Simulation summary

With GGA-PBEsol, we obtain for a single Fe adatom on Si(111), with one H on each top Si atom (remark: the same calculation in r2SCAN+rVV10 missed its lab check on metal adatoms; the adatom is metastable, as it's lower once it enters or rearranges the surface; it lies within the top layers, so is no ordinary adatom) an adsorption energy referenced to the isolated gas-phase atom (negative if bound) of -3.728 eV.

Calculations on a single Ru adatom on bare GaAs(110) with HSE06+D3(BJ)//r2SCAN+rVV10 (remark: the same calculation in r2SCAN+rVV10 missed its lab check on metal adatoms; it lies within the top layers, so is no ordinary adatom; functionals disagree on its spin) yield an adsorption energy referenced to the isolated gas-phase atom (negative if bound) of -3.910 eV.

Calculations on a lone Cu adatom on the In-alloyed Co(0001) surface, with In in 25% of top-layer sites with RPBE (remark: the same calculation in r2SCAN+rVV10 missed its lab check on metal adatoms; the added element's arrangement is assumed) yield an adsorption energy referenced to the isolated gas-phase atom (negative if bound) of -2.644 eV.

With RPBE, we obtain for a single Cu adatom on Ti(0001) (remark: the same calculation in r2SCAN+rVV10 missed its lab check on metal adatoms) an adsorption energy referenced to the isolated gas-phase atom (negative if bound) of -3.039 eV.

Calculations on a lone Ru adatom on the In-alloyed Cu(111) surface, with In in 25% of top-layer sites with r2SCAN+rVV10 (remark: this method missed its lab check on metal adatoms; functionals disagree on its spin; the added element's arrangement is assumed) yield an adsorption energy referenced to the isolated gas-phase atom (negative if bound) of -4.163 eV.

With RPBE, we obtain for a single Ru adatom on one layer of pseudomorphic Ta on Mo(110) (remark: the same calculation in r2SCAN+rVV10 missed its lab check on metal adatoms; the added element's arrangement is assumed) an adsorption energy referenced to the isolated gas-phase atom (negative if bound) of -6.084 eV.

With RPBE, we obtain for a single W adatom on clean ZrN(100) (remark: the same calculation in r2SCAN+rVV10 missed its lab check on metal adatoms; the program warned about an electronic state) an adsorption energy referenced to the isolated gas-phase atom (negative if bound) of -3.482 eV.

With r2SCAN+rVV10, we obtain for a lone Cu adatom on the Pt-alloyed Ru(0001) surface, with Pt in 25% of top-layer sites (remark: this method missed its lab check on metal adatoms; the added element's arrangement is assumed) an adsorption energy referenced to the isolated gas-phase atom (negative if bound) of -3.539 eV.

Calculations on a single H adatom on Ag(111) with RPBE (remark: not checked against measurements) yield an adsorption energy referenced to the isolated gas-phase atom (negative if bound) of -1.910 eV.

With RPBE, we obtain for a lone Ru adatom on the Bi-alloyed Ta(110) surface, with Bi in 25% of top-layer sites (remark: the same calculation in r2SCAN+rVV10 missed its lab check on metal adatoms; the adatom is metastable, as it's lower once it enters or rearranges the surface; probably depends on the cell's size; the added element's arrangement is assumed) an adsorption energy referenced to the isolated gas-phase atom (negative if bound) of -5.913 eV.

With GGA-PBEsol, we obtain for a single Rh adatom on Rh(111) at −3% biaxial strain (remark: the same calculation in r2SCAN+rVV10 missed its lab check on metal adatoms) an adsorption energy referenced to the isolated gas-phase atom (negative if bound) of -4.939 eV.

Calculations on a single Cu adatom on bare AlN(10-10) with rev-vdW-DF2 (remark: the same calculation in r2SCAN+rVV10 missed its lab check on metal adatoms) yield an adsorption energy referenced to the isolated gas-phase atom (negative if bound) of -2.140 eV.

Calculations on a single Mn adatom on W(110) with r2SCAN+rVV10 (remark: this method missed its lab check on metal adatoms) yield an adsorption energy referenced to the isolated gas-phase atom (negative if bound) of -3.560 eV.

Calculations on an isolated Mo adatom on a pseudomorphic Ag monolayer on Pt(111) with RPBE (remark: the same calculation in r2SCAN+rVV10 missed its lab check on metal adatoms; the added element's arrangement is assumed) yield an adsorption energy referenced to the isolated gas-phase atom (negative if bound) of -1.631 eV.

Calculations on a single Pd atom adsorbed on the bare Ta-terminated θ-TaN(0001) surface with RPBE (remark: the same calculation in r2SCAN+rVV10 missed its lab check on metal adatoms) yield an adsorption energy referenced to the isolated gas-phase atom (negative if bound) of -4.337 eV.

With r2SCAN+rVV10, we obtain for an Au monomer on Au(100) (remark: this method missed its lab check on metal adatoms) an adsorption energy referenced to the isolated gas-phase atom (negative if bound) of -3.439 eV.

With HSE06+D3(BJ)//r2SCAN+rVV10, we obtain for a single Al adatom on bare GaN(10-10) (remark: the same calculation in r2SCAN+rVV10 missed its lab check on metal adatoms) an adsorption energy referenced to the isolated gas-phase atom (negative if bound) of -3.039 eV.

With r2SCAN+rVV10, we obtain for a single Zr adatom on clean TiN(100) (remark: this method missed its lab check on metal adatoms; the program warned about an electronic state) an adsorption energy referenced to the isolated gas-phase atom (negative if bound) of -3.481 eV.

Calculations on an isolated Ru adatom on Ir(111) under 3% biaxial compressive strain with GGA-PBEsol (remark: the same calculation in r2SCAN+rVV10 missed its lab check on metal adatoms) yield an adsorption energy referenced to the isolated gas-phase atom (negative if bound) of -5.350 eV.

Calculations on a single Cu adatom on diamond(111), with one H on each top C atom with HSE06+D3(BJ)//r2SCAN+rVV10 (remark: the same calculation in r2SCAN+rVV10 missed its lab check on metal adatoms; a lower site between the capping atoms may have been missed) yield an adsorption energy referenced to the isolated gas-phase atom (negative if bound) of -0.345 eV.

Calculations on a single Mo adatom on monolayer MoS2 under 1.5% of biaxial tension with r2SCAN+rVV10 (remark: this method missed its lab check on metal adatoms; the adatom is metastable, as it's lower once it enters or rearranges the surface) yield an adsorption energy referenced to the isolated gas-phase atom (negative if bound) of -1.327 eV.

Calculations on a single Rh adatom on clean TaC(100) with RPBE (remark: the same calculation in r2SCAN+rVV10 missed its lab check on metal adatoms) yield an adsorption energy referenced to the isolated gas-phase atom (negative if bound) of -4.245 eV.

Calculations on a single Ir adatom on 4H-SiC(0001), with one H on each top Si atom with GGA-PBEsol (remark: the same calculation in r2SCAN+rVV10 missed its lab check on metal adatoms; the adatom is metastable, as it's lower once it enters or rearranges the surface; it has partly or wholly broken a bond of the surface) yield an adsorption energy referenced to the isolated gas-phase atom (negative if bound) of -5.223 eV.

Calculations on a single Fe adatom on Fe(100) with r2SCAN+rVV10 (remark: this method missed its lab check on metal adatoms) yield an adsorption energy referenced to the isolated gas-phase atom (negative if bound) of -4.039 eV.